First-principles data

Pb<sub>3</sub>Ga<sub>3</sub>Ge<sub>2</sub>SbO<sub>14</sub> (P321) was studied in DD-r2SCANH, where its theoretical largest eigenvalue gap in the neighborhood of the Fermi level equals 4.799 eV and its theoretical E<sub>LUMO</sub> − E<sub>HOMO</sub> equals 4.799 eV.
A neutral Ga monovacancy in Sc<sub>4</sub>RuCu<sub>2</sub>Ga (R-3m) (32-atom supercell) was studied in DFT-PBEsol, where its density of states within about 0.4 eV of the Fermi energy equals 0.684 states/eV per atom.
A neutral Mg-on-V antisite in Mg2VO3 (C2/m) (48-atom cell, from the pure elements) was studied in DFT (r2SCAN) (remark: doubtful: it includes the strain energy of another functional's geometry), where its E<sub>form</sub> equals -0.51 eV.
Within hybrid DFT (HSE06), the (100) CsRbBr<sub>2</sub>F<sub>2</sub> surface (I4mm) (t<sub>film</sub> = 6.2 Å) is found to have a surface energy of 0.26 J/m².
A neutral P vacancy (site 1 of 3) in Ca2Cu6P5 (I4/mmm) (26-atom cell) was studied in DFT (r2SCAN), where its mean outward NN displacement Δr around the defect equals 0.048 Å and its largest atomic shift in the host crystal equals 0.160 Å.
Within DFT (LDA), the (111) L12 TiIr<sub>3</sub> surface (Pm-3m) (t<sub>film</sub> = 6.6 Å) (remark: doubtful: it includes the strain energy of another functional's geometry) is found to have a surface energy of 3.00 J/m².
Within DFT (r2SCAN), Hg<sub>4</sub>ZnSe<sub>2</sub>Te<sub>3</sub> (R3m) is found to have a unit cell dimension a of 4.467 Å, a lattice constant c of 55.01 Å, a crystal density of 7.381 g/cm³, a mean distance to the closest neighbouring atom of 2.715 Å and a minimum interatomic distance of 2.643 Å.
A neutral Co monovacancy in MnFe<sub>4</sub>Co<sub>3</sub> (R-3m) (32-atom supercell, elemental reference states) was studied in AM05 (remark: doubtful: it includes the strain energy of another functional's geometry), where its E<sub>form</sub> equals 2.53 eV.